Calculations on B on C's site next to a vacancy of C in C in Fd-3m (net spin 0 μB at charge +1 and 1 μB at charge 0) with HISS (remark: such barriers missed their lab check, and real ones can be far lower) yield a classical capture barrier from the configuration-coordinate curves (hole capture at charge 0) of 1.37 eV and a Marcus capture barrier (hole capture at charge 0) of 1.13 eV.
Calculations on substitutional Ta on the Al site (TaAl) in aluminium nitride (net spin 1 μB at charge +1 and 2 μB at charge 0) with hybrid DFT (HSE06) (remark: from an extrapolated curve; such barriers missed their lab check, and real ones can be far lower) yield a classical capture barrier from the configuration-coordinate curves (electron capture at charge +1) of 0.25 eV.
Calculations on a vacancy–F defect pair (VGa–FO) in monoclinic gallia (on the Ga site with 4 O neighbours at a mean 1.84 Å and the O site with 3 Ga neighbours at a mean 1.91 Å, net spin 1 μB at charge -1 and 0 μB at charge -2, in a metastable form at charge -1) with hybrid DFT (HSE06) (remark: the carrier changes its orbital on the way; such barriers missed their lab check, and real ones can be far lower) yield a classical capture barrier from the configuration-coordinate curves (electron capture at charge -1) of 0.31 eV and a Marcus capture barrier (electron capture at charge -1) of 0.43 eV.
Calculations on a vacancy–Si defect pair (VO–SiHf) in hafnium zirconate in Pc (on the O site with 2 Hf + 1 Zr neighbours at a mean 2.11 Å, net spin 0 μB at charge +2 and 1 μB at charge +1) with hybrid DFT (HSE06) (remark: one charge is never the lowest (negative U); from an extrapolated curve; such barriers missed their lab check, and real ones can be far lower) yield a classical capture barrier from the configuration-coordinate curves (electron capture at charge +2) of 0.02 eV.
Calculations on substitutional Ag on the Ti site (AgTi) in antiferrodistortive strontium titanium oxide (net spin 1 μB at charge -2 and 0 μB at charge -3) with DD-r2SCAN (remark: depends on the cell's size; may include a distortion of the host itself; from an extrapolated curve; such barriers missed their lab check, and real ones can be far lower) yield a classical capture barrier from the configuration-coordinate curves (hole capture at charge -3) of 0.54 eV.
Calculations on substitutional C on the O site (CO) in sapphire (aluminium oxide) (net spin 2 μB at charge 0 and 1 μB at charge -1) with DD-r2SCAN (remark: such barriers missed their lab check, and real ones can be far lower) yield a classical capture barrier from the configuration-coordinate curves (electron capture at charge 0) of 2.34 eV, a Marcus capture barrier (electron capture at charge 0) of 2.29 eV and a Marcus capture barrier (hole capture at charge -1) of 1.84 eV.
Calculations on Ti on Hf's site next to interstitial H in monoclinic HfO2 in P21/c (net spin 0 μB at charge -1 and 1 μB at charge -2, in a metastable form at charge -1) with DD-r2SCAN (remark: one charge is never the lowest (negative U); the pair isn't bound at some charges; such barriers missed their lab check, and real ones can be far lower) yield a classical capture barrier from the configuration-coordinate curves (electron capture at charge -1) of 0.33 eV and a Marcus capture barrier (electron capture at charge -1) of 0.36 eV.
With DD-r2SCAN, we obtain for substitutional Re on the Zn site (ReZn) in zinc(II) oxide (net spin 1 μB at charge +4 and 2 μB at charge +3) (remark: an unsure charge correction; the carrier changes its orbital on the way; from an extrapolated curve; such barriers missed their lab check, and real ones can be far lower) a classical capture barrier from the configuration-coordinate curves (electron capture at charge +4) of 0.85 eV.